r2SCAN run on SrCrSeO6 (space group #5) finished: volume = 13 Å³ per atom
HSE06 run on ordered CuI0.5Cl1.5 (space group #6) finished: sizes of the largest moments within atomic spheres (Cu) = 0.65 μB, sizes of the largest moments within atomic spheres (I) = 0.18 μB, sizes of the largest moments within atomic spheres (Cl) = 0.14 μB